Simulation summary

According to AM05, a neutral Sr vacancy in SrCa2Au (P4/mmm) (32-atom cell) has a DOS within ~0.4 eV of EF of 0.842 states/eV per atom. According to DFT-PBEsol, PtMo3Se3STe4 (Cm) has a V/N of 22.4 Å3/atom. At the DFT-PBEsol level, a (010)-oriented surface of Cd3MgS3Se (Cm) (4.1 Å thick film) shows an electron affinity of 3.75 eV. At the rev-vdW-DF2 level, a (010)-oriented surface of KRbSe5 (Cm) (21.0 Å thick film) (remark: doubtful: the cells may differ in a second way, such as a distortion that only some of them made, so their differences needn't come from the stated change) shows an E_vac − E_VBM of 4.51 eV. According to DFT-PBEsol, PtPd4Ag2Au2 (Immm) has a DOS within ~0.4 eV of EF of 0.801 states/eV per atom and a formation energy referenced to the I4/mmm phases of PtPd4Ag4 and PtPd4Au4 of -10.84 meV atom⁻¹. At the HSE03 level, a neutral S vacancy (site 2 of 2) in Pt5S4Se6 (P-3m1) (45-atom cell) shows a calculated widest gap in the density of states around EF of 0.292 eV and a calculated occupied-unoccupied gap of 0.054 eV. At the r²SCAN+SOC level, substitutional zirconium in hcp Ag (P63/mmc) (1 out of 36) (remark: doubtful: it includes the strain energy of another functional's geometry) shows a ΔE_sub of 0.45 eV. According to DFT-PBEsol, Ag3Ca3PSb2 (P-62m) has a Voigt–Reuss–Hill shear modulus of 36.86 GPa, a Hill Young's modulus EH of 92.51 GPa, a single-crystal elastic constant C11 of 112.3 GPa, a single-crystal elastic constant C12 of 41.77 GPa, a single-crystal elastic constant C13 of 37.84 GPa and a single-crystal elastic constant C33 of 106.6 GPa. According to OFR2, a neutral aluminum monovacancy (2-fold site) in Al5Co (I4/mcm) (simulation box of 24 atoms) has a DOS within ~0.4 eV of EF of 0.418 states/eV per atom. At the EV93 level, the (110) surface of Pt3Ni (Pmmm) (4.4 Å film) (remark: doubtful) shows a spin polarization around the Fermi energy of -44.65 %. According to r²SCAN+SOC, Mg2Sr3 (P4/mmm) has a DOS within ~0.2 eV of EF of 0.982 states/eV per atom. According to vdW-DF2, bismuth incorporated on the tellurium sublattice (next to 1 Cd, 1 Pb and 4 Sn) in SnCdPb2Te4 (P4mm) (1 out of 16) has a DOS within ~0.4 eV of EF of 0.254 states/eV per atom. According to HISS, Mo14WNb (P4/mmm) has a DOS within ~0.4 eV of EF of 0.376 states/eV per atom. At the DFT-HSE06 level, the (100) surface of Gd2S3-type Sc2O3 (Pnma) (5.6 Å film) shows a specific surface energy of 0.72 J m⁻². According to rVV10, a (100)-oriented surface of CuBaSi (P4/nmm) (4.2 Å thick film) (remark: doubtful: it includes the strain energy of another functional's geometry) has a specific surface energy of 0.77 J m⁻². At the r²SCAN+D3(BJ) level, a sheet of HfZrSe2Te2 (Pm) (1 layer) (remark: doubtful: the gap is so narrow that the bands may be crossed or inverted) shows a calculated band gap Eg of 0.13 eV. According to PBEsol+D3, BiSb6As (R3m) has a V/N of 28.9 Å3/atom. At the DFT-PBEsol level, ZnMgCd2O4 (P1) shows a V/N of 13.8 Å3/atom. According to MEAM (force field), a (100)-oriented surface of Al2Ni (Immm) (4.7 Å thick film) has a specific surface energy of 1.55 J m⁻². At the MS-PBEl level, a (10-10)-oriented surface of MgCsBr3 (P63/mmc) (6.5 Å thick film) shows an E_vac − E_VBM of 5.84 eV. According to HSEsol+SOC, a 2D slab of TaInOBr4 (C2) (layer count 4) has an E_vac − E_VBM of 6.53 eV. According to DFT-HSE06, a neutral Zn-on-Cd antisite in MgCdZn2O4 (I-4) (32-atom cell, from the pure elements) has a defect formation energy of -0.98 eV. At the LDA (VWN) level, NiMg2Br6 (C2/m) shows a magnetic moment per atom of 0.22 μB per atom. At the r²SCAN+SOC level, AgZrHfMg (P4mm) (remark: doubtful: it includes the strain energy of another functional's geometry) shows a formation energy per atom of -0.11 eV atom⁻¹. At the r²SCAN+SOC level, the (11-20) surface of Na2CdSTe (P3m1) (11.4 Å film) shows a calculated minimum direct band gap of 2.001 eV. According to r²SCAN+rVV10, TaHfSeTe3 (Pm) has a V/N of 27.5 Å3/atom. According to DD-RSH-CAM+SOC, a neutral germanium-on-selenium antisite defect (3-fold site) in Ge7SSe2Te4 (Cm) (simulation box of 42 atoms) has a calculated widest gap in the density of states around EF of 0.323 eV. According to DFT-r2SCAN, Pd6Al5 (C2/m) has a unit-cell edge length a of 7.268 angstrom, a length of lattice vector b of 12.91 angstrom and a cell length c of 4.311 angstrom. According to MACE-MPA-0 (machine-learned potential), MoCo3Si5 (P3m1) has a single-crystal elastic constant C44 of 62.53 GPa, a νH of 0.335, a polycrystalline longitudinal sound velocity of 6.962 km/s, a transverse elastic wave velocity in the polycrystal of 3.466 km/s and a θD^el of 485.7 K. According to DFT (LDA), a (110)-oriented surface of SnAgPd2 (Fm-3m) (9.0 Å thick film) has an electron work function of 5.02 eV. According to DFT (LDA), a (11-20) surface slab of Bi2AuAs (~10 Å thick, indexed on the ordered crystal's axes, outermost Au replaced by Cu) has an electron work function of 4.38 eV. According to r²SCAN+D3(BJ), Al substituting for Sn in SnZrNb2S8 (P3m1) (1 in 4) has a DOS within ~0.4 eV of EF of 0.410 states/eV per atom.